First-principles data

tetragonal MnGaRhO₆ [P4₂nm]
functional: r²SCAN+U
formation energy: -1.51 eV per atom

monoclinic InSbS₄ [P2/m]
functional: r²SCAN+rVV10
formation energy: -0.40 eV per atom

trigonal CaZn₂F₆ [P-31m]
functional: r2SCAN meta-GGA
formation energy: -3.12 eV per atom

monoclinic Ba₂VS₄ [P2₁/m]
functional: r²SCAN+rVV10
formation energy: -1.91 eV per atom

pyrite CuS₂
functional: r2SCAN meta-GGA
formation energy: -0.18 eV per atom

monoclinic PbCo₂(HPO₃)₃ [Cm]
functional: r²SCAN+U
formation energy: -1.71 eV per atom

eldfellite (NaFe(SO₄)₂)
functional: r²SCAN+U
formation energy: -1.75 eV per atom

orthorhombic CaAu₄Sb₂ [Pnma]
functional: r2SCAN meta-GGA
formation energy: -0.34 eV per atom